Calculated properties

Task: estimate the rev-vdW-DF2 result for the reaction HfHN* → HfH* + N* on Hf/N-terminated HfN(100) (remark: the saddle has no imaginary mode on a rigid slab; the program warned about an electronic state).
Answer: length of the breaking Hf-N bond in the transition state 3.16 Å, Bader charge on the adsorbate in the transition state (net) -1.24 e and ZPE(TS) − ZPE(reactant state) -0.01 eV